Simulation summary

With r2SCAN, we obtain for intermetallic Li5Ca3Zn2 (P4/mbm) a formation energy of -0.1 eV atom⁻¹.